Formula, Space group, Theory, Remark, Mixing enthalpy with respect to C2/m HfSe2I2 and C2/m HfSe2Br2 [meV/atom]
monoclinic HfSe2IBr, C2, LDA, doubtful: it includes the strain energy of another functional's geometry, 7.836